First-principles data

When LaBi2FeO6 (space group R3) is calculated with WC, the net spin moment is 0.50 μB per atom.